tetragonal HgFeRh₄Al₂ (P4/mmm, no. 123) was studied in HSE06 hybrid DFT, where its lowest optical phonon at the zone centre (negative if imaginary) equals 107.3 cm⁻¹.

monoclinic Cr₂TiTe₂Se₂ (Cm, no. 8) (-0.5% uniaxial strain along [100]) was studied in r2SCAN meta-GGA, where its density of states within about 0.2 eV of the Fermi level equals 0.304 states/eV per atom, its spin polarisation near the Fermi level equals 49.27 % and its largest spin moment on one atom equals 3.220 μB.